Formula	Symmetry	Case	Method	Remark	Result
gas-phase reaction between RuOF4 and H2O yielding the addition product Ru(OH)2F4	-	-	PW6B95-D3(BJ)//ωB97X-D3(BJ)	not checked against measurements; spin-contaminated	heat of reaction ΔH at 298 K 64.7 kJ mol⁻¹
cyclo[CH2CH2CH2CHCH]* → cyclo[CH2CH2CHCHCH]* + H* on Ni/Si-terminated NiSi(111)	-	-	optB88-vdW//rev-vdW-DF2	not checked against measurements	reaction energy with each species adsorbed separately -0.57 eV
trinickel silicide	Pm-3m	interstitial fluorine (F_i) diffusion, at the highest saddle for diffusion in three dimensions, F next to 4 Ni and 2 Si	DFT-r2SCAN	-	nearest F–Ni separation 1.85 Å; nearest F–Si separation 2.21 Å; distance from F to the nearest ideal Ni lattice site 1.27 Å; jump length of F 1.93 Å
NiCl2(10-14)	-	reaction Ni(dmae)2* → Ni vacancy + Ni(dmae)2(g) (dmae = 2-dimethylaminoethoxide) at a top Ni atom (originally bonded to 5 Cl), 1.44 nm² cell	HSE06-D3(BJ)//r2SCAN+rVV10	not checked against measurements; another spin state is close in energy	E_des of the etch product 4.10 eV
amorphous HfO2 on amorphous In2O3	-	O atom (bonded to 4 Hf at 2.13 to 2.28 Å; 4.8 Å into the amorphous HfO2 from the interface) in a stack	HSE06 ΔSCF	atoms' shifts narrowly missed their lab check; one small model of the interface; includes this model's interface dipole	O 1s core-level shift with respect to the mean binding energy in the a-In2O3 interior -0.05 eV
an extra Ru atom in amorphous SiOₓ with x = 1.5	-	charge 0, mean over cells	PBEsol on r2SCAN geometries	not checked against measurements; the glass is a bond-switching model; an electronic state is unsure; may be too low, as a lower state was found	E_m for migration 10 Å away from the lowest-energy site 4.63 eV
non-crystalline SiO2 carrying 4.1 Si-CH3 terminations per nm² of surface	-	C atom (in C5H8O2; bonded to O and 3 C; C-O 1.40 Å, C-C 1.50 to 1.52 Å) of reacted acetylacetone (enol) (turned into C6H11O2 (with CH3 from the slab, on Si)), coverage 0.69 per nm²	PBEsol ΔSCF on r2SCAN+rVV10 geometries	its lab check passed, but had no case like this; one small patch, and a learned potential made the glass; other products may be lower	C 1s XPS peak position on a binding-energy scale zeroed at the adsorbate-free surface's vacuum level and calibrated with one measured line 291.11 eV
the gas-phase dissociative electron attachment e⁻ + AlH2(NH2) → AlH2⁻ + NH2	-	-	ωB97M-V//ωB97X-D3(BJ)	not checked against measurements	thermochemical threshold E_th(0 K) 3.62 eV